Computed values

## Sr₂Ge₃Al in P6̄m2, No. 187
r²SCAN results
E_form: -0.51 eV per atom